PbSn$_3$Co$_2$ (Fmm2), pressurized to 8 GPa by r2SCAN+SOC => calculated VBM–CBM gap 0.00 eV
VTi$_3$C$_3$N (Amm2) by HSE => calculated VBM–CBM gap 0.00 eV